According to Boltzmann transport at a constant relaxation time (r2SCAN's bands fitted to HSE06's, with spin-orbit coupling), PbTe [P6$_{3}$/mmc] (temperature: 600, bands: hse06) has an intrinsic (undoped) thermoelectric power at 600 K of -36 μV K⁻¹.
According to Boltzmann transport at a constant relaxation time (r2SCAN's bands fitted to HSE06's, with spin-orbit coupling), Ca$_{2}$PdH$_{4}$ [I4/mmm] (temperature: 600, bands: hse06) has an intrinsic (undoped) thermoelectric power at 600 K of -332 μV K⁻¹.
At the a constant relaxation time in r2SCAN with spin-orbit coupling level, β-PtO$_{2}$ [Pnnm] (temperature: 600) shows an intrinsic (undoped) thermoelectric power at 600 K of 15 μV K⁻¹.
At the a constant relaxation time in r2SCAN with spin-orbit coupling level, SrNd3ON3 [P4/mmm] (temperature: 600) shows an intrinsic (undoped) thermoelectric power at 600 K of -102 μV K⁻¹.
At the Boltzmann transport at a constant relaxation time (r2SCAN's bands fitted to HSE06's, with spin-orbit coupling) level, Bi$_{2}$ICl [C2/m] (temperature: 600, bands: hse06) shows an intrinsic (undoped) thermoelectric power at 600 K of -11 μV K⁻¹.
At the a constant relaxation time in r2SCAN with spin-orbit coupling level, PdBr$_{2}$ [C2/c] (temperature: 600) shows an intrinsic (undoped) thermoelectric power at 600 K of -418 μV K⁻¹.